First-principles data

* LuPdGa [Pnma], r2SCAN structure, axes b < a < c: r2SCAN + SOC + Boltzmann transport with a constant mean free path (remark: not checked against measurements) relative resistivity change in a transverse magnetic field (orbital effect, averaged over three axes, B times mean free path of 100 T nm) 3.4 %, relative resistivity change in a transverse magnetic field (orbital effect, averaged over three axes, B times mean free path of 1000 T nm) 65 %, longitudinal orbital MR (three-axis average, field × mean free path = 100 T nm) 1.1 %, longitudinal orbital MR (three-axis average, field × mean free path = 1000 T nm) 16 %
* NaTl-type InLi, r2SCAN structure: LAK + Boltzmann transport with a constant mean free path (remark: not checked against measurements; the lattice has imaginary phonons at 295 K in one or more functionals) relative resistivity change in a transverse magnetic field (orbital effect, averaged over three axes, B times mean free path of 100 T nm) 4.3 %, relative resistivity change in a transverse magnetic field (orbital effect, averaged over three axes, B times mean free path of 1000 T nm) 130 %, longitudinal orbital MR (three-axis average, field × mean free path = 100 T nm) 2.3 %, longitudinal orbital MR (three-axis average, field × mean free path = 1000 T nm) 50 %
* In3Ni2 [P-3m1], r2SCAN structure: r2SCAN + SOC + Boltzmann transport with a constant mean free path (remark: not checked against measurements) relative resistivity change in a transverse magnetic field (orbital effect, averaged over three axes, B times mean free path of 100 T nm) 0.88 %, relative resistivity change in a transverse magnetic field (orbital effect, averaged over three axes, B times mean free path of 1000 T nm) 29 %, longitudinal orbital MR (three-axis average, field × mean free path = 100 T nm) 0.40 %, longitudinal orbital MR (three-axis average, field × mean free path = 1000 T nm) 8.2 %
* Pt3Sb [I4/mmm], r2SCAN structure: r2SCAN + Boltzmann transport with a constant mean free path (remark: not checked against measurements) relative resistivity change in a transverse magnetic field (orbital effect, averaged over three axes, B times mean free path of 100 T nm) 1.0 %, relative resistivity change in a transverse magnetic field (orbital effect, averaged over three axes, B times mean free path of 1000 T nm) 49 %, longitudinal orbital MR (three-axis average, field × mean free path = 100 T nm) 0.22 %, longitudinal orbital MR (three-axis average, field × mean free path = 1000 T nm) 6.0 %
* Be5Sc [P6/mmm], r2SCAN structure: HSE06 + Boltzmann transport with a constant mean free path (remark: not checked against measurements) relative resistivity change in a transverse magnetic field (orbital effect, averaged over three axes, B times mean free path of 100 T nm) 1.5 %, relative resistivity change in a transverse magnetic field (orbital effect, averaged over three axes, B times mean free path of 1000 T nm) 34 %, longitudinal orbital MR (three-axis average, field × mean free path = 100 T nm) 0.62 %, longitudinal orbital MR (three-axis average, field × mean free path = 1000 T nm) 14 %
* dhcp lanthanum metal, r2SCAN structure: HSE06 + Boltzmann transport with a constant mean free path (remark: not checked against measurements; the structure isn't fully relaxed; the lattice has imaginary phonons at 295 K in one or more functionals) relative resistivity change in a transverse magnetic field (orbital effect, averaged over three axes, B times mean free path of 100 T nm) 3.5 %, relative resistivity change in a transverse magnetic field (orbital effect, averaged over three axes, B times mean free path of 1000 T nm) 53 %, longitudinal orbital MR (three-axis average, field × mean free path = 100 T nm) 1.9 %, longitudinal orbital MR (three-axis average, field × mean free path = 1000 T nm) 26 %
* ZrCu2P2 [P-3m1], r2SCAN structure: PBEsol + Boltzmann transport with a constant mean free path (remark: not checked against measurements) relative resistivity change in a transverse magnetic field (orbital effect, averaged over three axes, B times mean free path of 100 T nm) 2.5 %, relative resistivity change in a transverse magnetic field (orbital effect, averaged over three axes, B times mean free path of 1000 T nm) 78 %, longitudinal orbital MR (three-axis average, field × mean free path = 100 T nm) 1.2 %, longitudinal orbital MR (three-axis average, field × mean free path = 1000 T nm) 33 %
* LiGe [I41/amd], r2SCAN structure: LAK + Boltzmann transport with a constant mean free path (remark: not checked against measurements) relative resistivity change in a transverse magnetic field (orbital effect, averaged over three axes, B times mean free path of 100 T nm) 3.4 %, relative resistivity change in a transverse magnetic field (orbital effect, averaged over three axes, B times mean free path of 1000 T nm) 81 %, longitudinal orbital MR (three-axis average, field × mean free path = 100 T nm) 1.8 %, longitudinal orbital MR (three-axis average, field × mean free path = 1000 T nm) 32 %
* rock-salt lanthanum monoantimonide [Fm-3m], r2SCAN structure: r2SCAN + SOC + Boltzmann transport with a constant mean free path (remark: not checked against measurements; without dispersion, so weakly bound layers or chains may lie too far apart; its Fermi surface is small, so slight doping could change this greatly) relative resistivity change in a transverse magnetic field (orbital effect, averaged over three axes, B times mean free path of 100 T nm) 3.8 %, relative resistivity change in a transverse magnetic field (orbital effect, averaged over three axes, B times mean free path of 1000 T nm) 170 %, longitudinal orbital MR (three-axis average, field × mean free path = 100 T nm) 0.14 %, longitudinal orbital MR (three-axis average, field × mean free path = 1000 T nm) 1.4 %
* Hf5GaSn3 [P63/mcm], r2SCAN structure: PBEsol + Boltzmann transport with a constant mean free path (remark: not checked against measurements) relative resistivity change in a transverse magnetic field (orbital effect, averaged over three axes, B times mean free path of 100 T nm) 4.5 %, relative resistivity change in a transverse magnetic field (orbital effect, averaged over three axes, B times mean free path of 1000 T nm) 85 %, longitudinal orbital MR (three-axis average, field × mean free path = 100 T nm) 1.8 %, longitudinal orbital MR (three-axis average, field × mean free path = 1000 T nm) 23 %
* Cu7Cd4As [Pnnm], r2SCAN structure, axes c < a < b: r2SCAN + SOC + Boltzmann transport with a constant mean free path (remark: not checked against measurements) relative resistivity change in a transverse magnetic field (orbital effect, averaged over three axes, B times mean free path of 100 T nm) 7.1 %, relative resistivity change in a transverse magnetic field (orbital effect, averaged over three axes, B times mean free path of 1000 T nm) 130 %, longitudinal orbital MR (three-axis average, field × mean free path = 100 T nm) 3.1 %, longitudinal orbital MR (three-axis average, field × mean free path = 1000 T nm) 36 %
* Th3P4-type La3Te4, r2SCAN structure: r2SCAN + SOC + Boltzmann transport with a constant mean free path (remark: not checked against measurements; without dispersion, so weakly bound layers or chains may lie too far apart) relative resistivity change in a transverse magnetic field (orbital effect, averaged over three axes, B times mean free path of 100 T nm) 0.71 %, relative resistivity change in a transverse magnetic field (orbital effect, averaged over three axes, B times mean free path of 1000 T nm) 16 %, longitudinal orbital MR (three-axis average, field × mean free path = 100 T nm) 0.41 %, longitudinal orbital MR (three-axis average, field × mean free path = 1000 T nm) 6.5 %
* Pt2B [P63/mmc], r2SCAN structure: r2SCAN + Boltzmann transport with a constant mean free path (remark: not checked against measurements; the lattice has imaginary phonons at 295 K in one or more functionals) relative resistivity change in a transverse magnetic field (orbital effect, averaged over three axes, B times mean free path of 100 T nm) 0.89 %, relative resistivity change in a transverse magnetic field (orbital effect, averaged over three axes, B times mean free path of 1000 T nm) 27 %, longitudinal orbital MR (three-axis average, field × mean free path = 100 T nm) 0.36 %, longitudinal orbital MR (three-axis average, field × mean free path = 1000 T nm) 8.8 %
* RhHfGe [Pnma], r2SCAN structure, axes b < a < c: LAK + Boltzmann transport with a constant mean free path (remark: not checked against measurements) relative resistivity change in a transverse magnetic field (orbital effect, averaged over three axes, B times mean free path of 100 T nm) 1.2 %, relative resistivity change in a transverse magnetic field (orbital effect, averaged over three axes, B times mean free path of 1000 T nm) 30 %, longitudinal orbital MR (three-axis average, field × mean free path = 100 T nm) 0.52 %, longitudinal orbital MR (three-axis average, field × mean free path = 1000 T nm) 14 %
* PtBi2 [P31m], r2SCAN structure: r2SCAN + SOC + Boltzmann transport with a constant mean free path (remark: not checked against measurements; without dispersion, so weakly bound layers or chains may lie too far apart) relative resistivity change in a transverse magnetic field (orbital effect, averaged over three axes, B times mean free path of 100 T nm) 2.6 %, relative resistivity change in a transverse magnetic field (orbital effect, averaged over three axes, B times mean free path of 1000 T nm) 60 %, longitudinal orbital MR (three-axis average, field × mean free path = 100 T nm) 1.3 %, longitudinal orbital MR (three-axis average, field × mean free path = 1000 T nm) 28 %
* Sn2ZnY [P4/nmm], r2SCAN structure: HSE06 + Boltzmann transport with a constant mean free path (remark: not checked against measurements) relative resistivity change in a transverse magnetic field (orbital effect, averaged over three axes, B times mean free path of 100 T nm) 3.1 %, relative resistivity change in a transverse magnetic field (orbital effect, averaged over three axes, B times mean free path of 1000 T nm) 68 %, longitudinal orbital MR (three-axis average, field × mean free path = 100 T nm) 2.1 %, longitudinal orbital MR (three-axis average, field × mean free path = 1000 T nm) 37 %